Q: What does HSE06 give for RbKFe2S4 (space group C2)?
A: The computed band gap is 2.5 eV.